DFT results

Q: What does DFT-r2SCAN give for tetragonal Bi2O2Se (I4/mmm) (+1.2% shear strain between [100] and [001])?
A: The mean NN distance is 2.502 Å, the shortest O–X distance (X in the first shell) is 2.311 Å and the first-shell O bond distance (max.) is 2.332 Å.

Task: estimate the DFT-PBEsol result for cubic TaSi (P213).
Answer: E_form -0.52 eV per atom

Q: What does WC give for cubic InCu2 (Fd-3m) (remark: doubtful: the average over energy may be far from the value at the Fermi level itself, and can even change the other way)?
A: The near-Fermi-level density of states (DOS, window half-width ≈ 0.2 eV) is 0.240 states/eV per atom.

Task: estimate the DFT-HSE06 result for tetragonal LiPd2Pt (P4/mmm).
Answer: wavenumber of the lowest-lying optical phonon at the Brillouin zone centre (negative if imaginary) 123.6 cm^-1

Task: estimate the DFT-PBEsol result for monoclinic SnCdCu2Te3S (Cm).
Answer: K_0 56 GPa

Task: estimate the DFT-HSE06 result for tetragonal Al4NP3 (P-4m2).
Answer: calculated smallest direct gap 1.837 eV

Q: What does B3LYP give for monoclinic ZnCu2SiS2Te2 (C2)?
A: The atomic volume is 23.4 Å³/atom.

Q: What does DFT-HSE06 give for TiNb5 (C2/m)?
A: The E_form is 0.02 eV per atom.

Task: estimate the HSEsol result for orthorhombic Be3Cd2S3Se2 (Imm2) (remark: doubtful).
Answer: directionally averaged hole effective mass (harmonic mean) 0.447 m0

Q: What does GFN1-xTB (tight binding) give for monoclinic SiC (C2/m) (-3.6% uniaxial strain along [100], other dimensions held)?
A: The elastic strain energy is 18.92 meV/atom and the applied uniaxial stress (σ > 0 for tension) is -14.91 GPa.

Q: What does DFT-r2SCAN give for AgTlSnCl3F3 (P1)?
A: The ⟨ε_∞⟩ is 2.861 and the orientationally averaged refractive index in the long-wavelength limit is 1.691.

Q: What does DFT-PBEsol give for δ-Al3Pd2 (remark: without LO-TO splitting)?
A: The highest Γ-point phonon frequency is 338 cm^-1.